First-principles data

tetragonal VRu2O4F2 (P4_2/mnm, #136) by r2SCAN+U -> maximum atomic magnetic moment μ_max 1.45 Bohr magnetons, magnetization 0.12 T, absolute value of the spin polarization at EF 2 %, FM stabilisation energy against the most favourable competing order -65 meV per magnetic atom
tetragonal Rh4Rb3F16 (P-4m2, #115) by DFT (r2SCAN) -> maximum atomic magnetic moment μ_max 0.14 Bohr magnetons, magnetization 0.03 T, absolute value of the spin polarization at EF 98 %, FM stabilisation energy against the most favourable competing order 10 meV per magnetic atom
tetragonal AlCoPt2 (P4/mmm, #123) by DFT (r2SCAN) -> maximum atomic magnetic moment μ_max 2.05 Bohr magnetons, magnetization 0.00 T, absolute value of the spin polarization at EF 0.00 %, FM stabilisation energy against the most favourable competing order -161 meV per magnetic atom
Ag3NiNbO5 (P4mm) by r2SCAN+U -> maximum atomic magnetic moment μ_max 1.62 Bohr magnetons, magnetization 0.00 T, absolute value of the spin polarization at EF 0.00 %, FM stabilisation energy against the most favourable competing order -6 meV per magnetic atom
tetragonal Mn2Ti4Sc (I4/mmm, #139) by DFT (r2SCAN) -> maximum atomic magnetic moment μ_max 3.40 Bohr magnetons, magnetization 0.00 T, absolute value of the spin polarization at EF 0.00 %, FM stabilisation energy against the most favourable competing order -35 meV per magnetic atom
monoclinic CoMnO5B (P2_1/c, #14) by r2SCAN+U -> maximum atomic magnetic moment μ_max 2.51 Bohr magnetons, magnetization 0.00 T, FM stabilisation energy against the most favourable competing order -15 meV per magnetic atom
rhombohedral MnAs2Te4 (R-3m, #166) by r2SCAN+rVV10 -> maximum atomic magnetic moment μ_max 4.04 Bohr magnetons, magnetization 0.00 T, FM stabilisation energy against the most favourable competing order -372 meV per magnetic atom
CoGa3O6 (P-6m2) by r2SCAN+rVV10 (remark: the magnetic order is undecided) -> maximum atomic magnetic moment μ_max 2.42 Bohr magnetons, magnetization 0.00 T
orthorhombic Mo2O3 (Pbcn, #60) by r2SCANh -> maximum atomic magnetic moment μ_max 0.92 Bohr magnetons, magnetization 0.00 T
Sr2Ca2MnTiGe2O12 (P1) by DFT (r2SCAN) -> maximum atomic magnetic moment μ_max 2.48 Bohr magnetons, magnetization 0.00 T, FM stabilisation energy against the most favourable competing order -2 meV per magnetic atom
trigonal NbInBiTe5 (P3, #143) by r2SCAN+rVV10 (remark: the magnetic order is undecided) -> maximum atomic magnetic moment μ_max 0.26 Bohr magnetons, magnetization 0.01 T, absolute value of the spin polarization at EF 2 %, FM stabilisation energy against the most favourable competing order 0.0 meV per magnetic atom
MoMn4C2 (P21) by DFT (r2SCAN) -> maximum atomic magnetic moment μ_max 2.98 Bohr magnetons, magnetization 0.00 T, absolute value of the spin polarization at EF 0.00 %, FM stabilisation energy against the most favourable competing order -51 meV per magnetic atom
K3CoSn4 (Pmmn) by DFT (r2SCAN) -> maximum atomic magnetic moment μ_max 1.89 Bohr magnetons, magnetization 0.00 T, FM stabilisation energy against the most favourable competing order -87 meV per magnetic atom
CoZr2Ta2N6 (Pmmn) by DFT (r2SCAN) -> maximum atomic magnetic moment μ_max 1.83 Bohr magnetons, magnetization 0.00 T, absolute value of the spin polarization at EF 0.00 %, FM stabilisation energy against the most favourable competing order -15 meV per magnetic atom
RuVO5 (Pbcm) by r2SCAN+rVV10 -> maximum atomic magnetic moment μ_max 0.99 Bohr magnetons, magnetization 0.00 T, FM stabilisation energy against the most favourable competing order -138 meV per magnetic atom
VMo4N6 (P6322) by DFT (r2SCAN) -> maximum atomic magnetic moment μ_max 1.60 Bohr magnetons, magnetization 0.00 T